Calculated properties

FeCoGeSi (space group P21) by DFT (PBE) -> largest single-site spin moment (m_max) 0.779 Bohr magnetons
CrMoN2 (space group Pnnm) by r2SCAN meta-GGA (remark: doubtful: the cells may differ in a second way, such as a distortion that only some of them made, so their differences needn't come from the stated change) -> density of states within about 0.4 eV of the Fermi energy 0.577 states/eV per atom
SnGe7 (space group Pmm2, No. 25), ε_biax = -1.6% in the (001) plane by PET-OMat-S (machine-learned potential) -> volume per atom 24.9 Å³/atom
GeSi4C5 (space group R3m, No. 160), 1 GPa by rev-vdW-DF2 -> density of states within about 0.2 eV of the Fermi energy 0.172 states/eV per atom